DFT results

According to GGA-PBEsol, V (vanadium) (Im-3m, #229) (at 12 GPa) has an elastic stiffness c44 of 20.91 GPa, a ν_H of 0.426, a polycrystalline longitudinal elastic wave velocity v_l of 6.503 km s⁻¹, a polycrystalline transverse sound velocity of 2.336 km s⁻¹ and a θ_D from elastic constants of 342.5 K. Measurements on V (A2, Im-3m) at ambient pressure find a Debye temperature of 383 K. Measurements on V (Im-3m) at ambient pressure find a transverse speed of sound of 2.69 km/s. Measurements on V (bcc, Im-3m) at ambient pressure find a C44 of 43 GPa, a Poisson's ratio of 0.36 and a longitudinal speed of sound of 6000 m/s. At the PET-OMAD-S (machine-learned potential) level, Ni3Pb2O2 (R-3m) shows an elastic stiffness c44 of 41.34 GPa, a ν_H of 0.276, a polycrystalline longitudinal elastic wave velocity v_l of 3.475 km s⁻¹, a polycrystalline transverse sound velocity of 1.932 km s⁻¹ and a θ_D from elastic constants of 256.7 K.